Computed values

Task: estimate the r2SCAN+rVV10 result for the etch step (*Ge)2(*SiH)SiF + HF(g) → (*Ge)2SiF2 + *SiH2 (HF breaking the Si-Si dimer bond; Ge in place of two of the site's Si neighbours) on Si(100)-(2×1) passivated with one H per dimer atom (two per dimer) (1.18 nm² cell).
Answer: Si-F distance of the newly formed bond in the product 1.59 Å and Si-H distance of the newly formed bond in the product 1.48 Å

Task: estimate the r2SCAN+rVV10 result for the etch step (*O)2SiF2 + PF5(g) → (*O)SiF3 + *OPF4 (PF5 breaking the Si-O back bond) on (0001) face of alpha-quartz SiO2 bearing 9.7 geminal silanols per square nanometer (1.44 nm² cell).
Answer: product Si-F bond length (new bond) 1.56 Å and product O-P bond length (new bond) 1.59 Å

Q: What does r2SCAN+rVV10 give for the etch step (*N)2(*NH)Si(OH) + HF(g) + H2O(g) → (*N)2SiF(OH)···*NH2 + H2O(g) (HF adding across the Si-N back bond (to *NH), with H2O as the proton's relay) on β-Si3N4(0001) with 6.0 × 10¹⁴ NH2/cm² and 6.0 × 10¹⁴ NH/cm² (1.50 nm² cell)?
A: The product Si-F bond length (new bond) is 1.76 Å and the product N-H bond length (new bond) is 1.06 Å.

Task: estimate the r2SCAN+rVV10 result for the etch step (*GeH)(*Si)2SiH + HF(g) → (*GeH)(*Si)SiHF + *SiH (HF breaking the Si-Si back bond) on Si0.5Ge0.5(100)-(2×1):H (one H per dimer atom) (at the Si that starts bonded to H at 1.49, Si at 2.35, Si at 2.36 and Ge at 2.46 Å, whose 2.36 Å bond breaks, 1.22 nm² cell) (remark: one random arrangement of the alloy).
Answer: product Si-F bond length (new bond) 1.61 Å and product Si-H bond length (new bond) 1.49 Å

Q: What does r2SCAN+rVV10 give for the etch step (*NH)2(*O)SiF + HF(g) → (*NH)(*O)SiF2 + *NH2 (HF breaking the Si-N back bond, with a neighbouring group of the surface as the proton's relay) on amorphous Si2N2O with 1.7 NH2, 3.4 OH and 3.4 NH per nm² (at a site where one Si atom starts bonded to F at 1.59, O at 1.64, N at 1.69, N at 1.71 Å, 1.18 nm² cell) (remark: its edge-sharing tetrahedra may be unusually reactive; one patch of a glass that a learned potential made; one site of one small amorphous model; the surface is metastable, as it has a lower form)?
A: The Si-F distance of the newly formed bond in the product is 1.58 Å, the length of the new N-H bond in the product (shorter of two) is 1.01 Å and the length of the new N-H bond in the product (longer of two) is 1.01 Å.